First-principles data

[HSE06 hybrid DFT] YAuF6 (R-3): density of states within about 0.2 eV of the Fermi level = 0.850 states/eV per atom
[B1WC] Ge2BiGaTe5 (Cm): calculated smallest direct gap = 1.192 eV
[HSE06 hybrid DFT] ordered NaBeAs0.75P0.25 (Imm2): hole mass (harmonic mean over directions) = 0.349 m_e, shear modulus (Hill average) = 37.33 GPa, Young's modulus (Hill average) = 89.38 GPa, highest zone-centre vibration of the computed cell = 641.1 cm⁻¹, energy of mixing from NaBeP and NaBeAs in the P63/mmc structure = 3.492 meV/atom, Poisson's ratio (Hill average) = 0.197
[PBEsol+D3(BJ)] ordered Mg0.75Hg0.25S (P-43m): bulk modulus = 62 GPa
[DFT (PBEsol)] BiAlPAs (R3m): calculated band gap = 0.00 eV
[HSE06 hybrid DFT] PdInSn (Ima2): lowest optical phonon at the zone centre (negative if imaginary) = 78.18 cm⁻¹
[DFT (PBEsol)] CaAg4P2 (Cmmm), +1.6% biaxial strain in the (001) plane: lowest optical phonon at the zone centre (negative if imaginary) = 68.21 cm⁻¹
[DFT (PBEsol)] Ga7P3AsSb3 (R3m): elastic constant C44 = 33.82 GPa, Poisson's ratio (Hill average) = 0.258, Vickers hardness (empirical estimate) = 5.564 GPa, longitudinal speed of sound in a polycrystal = 4.730 km/s, transverse speed of sound in a polycrystal = 2.700 km/s, elastic Debye temperature = 309.9 K